ScPb2TaO6 in Amm2 by PBE (remark: doubtful) => electron band mass 0.35 m₀
cubic potassium hexachloroniobate(V) in #216 by PBE+D3(BJ) (remark: doubtful) => directionally averaged hole effective mass (harmonic mean) 1.602 m₀
tetragonal AlHfP2Tl in #115 by PBE => volume per atom 26 A^3/atom
tiemannite (mercury selenide), +1.5% biaxial strain in the (001) plane by r2SCAN+SOC => elastic strain energy 1.418 meV atom⁻¹, avg. in-plane stress (+ = tension) 0.527 GPa